Formula & Symmetry & Functional & Remark & Ni₃Sb–Cu₃Sb mixing energy (Pm3̄m endmembers as reference) [meV atom⁻¹] \\
\hline
Cu₃Ni₃Sb₂ (copper nickel antimonide) & Fmmm, orthorhombic & r2SCAN meta-GGA & doubtful: the cell and its end members may not have kept one structure & 8.387 \\
CuNi₅Sb₂ (copper nickel antimonide) & I4/mmm, tetragonal & RPA@r2SCAN & - & 12.75 \\